Task: estimate the PET-OMAD-S (machine-learned potential) result for NbMoSi4 in Cmme, #67.
Answer: bulk modulus 178 GPa